Simulation summary

r2SCAN predicts that a GaCu₂LaSr₂O₇(100) slab [#46] (outermost layer a half layer of La, subsurface 2 O) (remark: The ionisation energy lies outside the usual range, so it may be wrong) has an isotropic surface stress f (tensile positive) of 0.2 N/m.

r2SCAN predicts that an Al₄AuSrGe₂(0001) slab [#166] (outermost layer a half layer of Sr, subsurface Ge) has an isotropic surface stress f (tensile positive) of 0.5 N/m.

r2SCAN predicts that a Sn₅Ba(11-20) slab [#191] (outermost layer Sn5Ba, subsurface Sn5Ba) has an isotropic surface stress f (tensile positive) of 0.4 N/m.

r2SCAN+rVV10 gives a CdS(10-10) slab [#186] (outermost layer CdS, subsurface CdS) an isotropic surface stress f (tensile positive) of 0.0 N/m.

r2SCAN predicts that the (111) surface of LiRhGa2 [Fm-3m] (ending in half a plane of Li over Ga) has an isotropic surface stress f (tensile positive) of 2.2 N/m.

r2SCAN predicts that a NiTaP₈(0001) slab [#163] (outermost layer a half layer of Ni, subsurface P) has an isotropic surface stress f (tensile positive) of 1.0 N/m.

r2SCAN predicts that a Mg₂BaP₂(001) slab [#139] (outermost layer a half layer of Ba, subsurface P) has an isotropic surface stress f (tensile positive) of -0.6 N/m.

r2SCAN predicts that the (001) surface of Ba5Sn3 [I4/mcm] (ending in half a plane of Sn over 2 Ba) has an isotropic surface stress f (tensile positive) of -0.2 N/m.